First-principles data

Compound & Symmetry & Theory & Remark & Net moment [μB per atom] \\
\hline
antiperovskite AlCo$_{3}$C & - & r²SCAN & - & 0.57 \\
zirconium tantalum carbide (ZrTa$_{2}$C$_{3}$) & No. 164 & GGA-PBEsol & - & 0.00 \\
Ca4TiN4 & P-1 & r²SCAN & - & 0.00 \\
Li3Cu3Ga2 & R3m & r²SCAN & - & 0.00 \\
GaGd$_{2}$AsO$_{7}$ & No. 74 & r²SCAN & - & 0.00 \\
calcium hafnium oxide (CaHf$_{3}$O) & No. 63 & r²SCAN & - & 0.00 \\
Na-Sr-Cd compound Na$_{3}$Sr$_{3}$Cd & No. 44 & r²SCAN & - & 0.00 \\
Ba3O2Cl & C2/m & r²SCAN & the magnetic order is undecided & 0.07 \\
Cr3B2 & P4/mbm & r²SCAN & - & 0.00 \\
NaSi$_{2}$N$_{3}$ & No. 36 & r2SCAN+rVV10 & - & 0.00 \\
bismuth indium sulfide (Bi$_{3}$InS$_{6}$) & No. 160 & r2SCAN+rVV10 & - & 0.00 \\
sodium bismuth oxide (Na$_{5}$BiO$_{5}$) & No. 12 & r²SCAN & - & 0.00 \\
FeCo6 & C2/m & r2SCAN+rVV10 & - & 2.04 \\
Na2SiS3 & Cmc21 & r²SCAN & - & 0.00 \\
Al$_{2}$MgGeN$_{4}$ & No. 31 & r2SCAN+rVV10 & - & 0.00 \\
cesium zinc iodide (CsZnI$_{3}$) & No. 36 & r2SCAN+rVV10 & - & 0.00 \\
lead titanium oxide (PbTi$_{2}$O$_{6}$) & No. 12 & r2SCANh & - & 0.00 \\
MgHgTe2 & R3m & HSEsol & - & 0.00 \\
hafnium copper silicide (Hf$_{4}$CuSi$_{3}$) & No. 25 & r²SCAN & - & 0.00 \\
Cs6SiS4 & P63mc & GGA-PBEsol & - & 0.00 \\
manganese silicide (MnSi$_{2}$) & No. 123 & r²SCAN & - & 0.00 \\
lead arsenide (PbAs$_{3}$) & No. 12 & r²SCAN & - & 0.00 \\
chalcopyrite ZnSiAs2 & I-42d & r2SCANh & - & 0.00 \\
Y-Zr-Sn compound YZrSn & No. 129 & r²SCAN & the magnetic order is undecided & 0.05 \\
shandite-type Sn$_{2}$Rh$_{3}$S$_{2}$ & - & r2SCAN+rVV10 & the magnetic order is undecided & 0.07 \\
Ca-Mg-Hg compound CaMgHg & No. 62 & r²SCAN & - & 0.00 \\
ordered AgGa$_{0.5}$Al$_{0.5}$SeS & No. 5 & HSE & - & 0.00 \\
ordered Cs$_{0.5}$K$_{0.5}$ClO$_{4}$ & No. 166 & r2SCANh & - & 0.00 \\
Sc$_{7}$BCl$_{12}$ & No. 146 & r²SCAN & - & 0.00 \\
erbium copper aluminum silicide (Er$_{3}$CuAl$_{3}$Si$_{2}$) & No. 189 & r²SCAN & 4f moments left out & 0.00 \\
Ge$_{3}$Te$_{4}$ & No. 1 & r²SCAN & - & 0.00 \\
bismuth sulfide (Bi$_{8}$S$_{3}$) & No. 166 & r2SCAN+D4 & - & 0.00 \\